Calculated properties

Silicon-site phosphorus (P_Si) (next to 1 Ge and 3 Si) in ordered Ge0.4Si0.6 (space group Cm) (1 of 18 replaced) was studied in LAK (remark: doubtful: it includes the strain energy of another functional's geometry), where its substitution energy equals 0.80 eV.
Cobalt-site bismuth (Bi_Co) in Co1 Ni1 O2 (space group R-3m) (1 of 7 replaced) was studied in DFT-PBEsol, where its substitution energy equals 2.82 eV.
Within DFT (r2SCAN), phosphorus-site tin (Sn_P) (next to 1 Al and 3 Ga) in Al1 Ga2 P2 Sb1 (space group P3m1) (1 of 8 replaced) (remark: doubtful: it includes the strain energy of another functional's geometry) is found to have a substitution energy of 1.71 eV.
Within revPBE, nitrogen-site carbon (C_N) (next to 3 In and 3 Sc) in In1 N3 Sc2 (space group P-3m1) (1 of 12 replaced) (remark: doubtful: it includes the strain energy of another functional's geometry) is found to have a substitution energy of 2.91 eV.
Antimony-site lead (Pb_Sb) in trigonal GST-225 (1 of 8 replaced) was studied in rVV10 (remark: doubtful), where its substitution energy equals -0.43 eV.
Within DFT-PBEsol, Al substituting for Hf in HfSiO4 (space group F-43m) (1 in 4) (remark: doubtful) is found to have a substitution energy of 4.04 eV.
Within PW91, lithium-site gallium (Ga_Li) in lithium hydride (space group Fm-3m) (1 of 27 replaced) (remark: doubtful: it includes the strain energy of another functional's geometry) is found to have a substitution energy of 3.12 eV.
Germanium-site antimony (Sb_Ge) in Ge1 Si1 W1 (space group I4mm) (1 of 9 replaced) was studied in DFT-PBE, where its substitution energy equals 1.49 eV.